Simulation summary

With r2SCAN molecular dynamics, we obtain for a PKA on the N sublattice of disilicon dinitride oxide (Si₂N₂O) (200-atom sinoite supercell with a > b > c at 0 K, struck atom 3-fold coordinated by Si, momentum directed away from a bond partner and tilted approx. 3° from that bond, at 60° to the direction of a bonded atom and 14° to the c axis, initial line of flight passing 1.1 Å from the N atom 2.5 Å ahead) (remark: this method missed its lab check in oxides) a threshold displacement energy for any permanent damage of 15.0 eV and a displacement threshold energy E_d for creating a Frenkel pair of any atom of 15.0 eV.